First-principles data

## Ta<sub>3</sub>W<sub>2</sub>Ru<sub>5</sub> in P2/m, No. 10, -2% biaxial strain in the (001) plane
DFT (PBE) results
remark: doubtful
energy relative to the unstrained cell: 15.11 meV/atom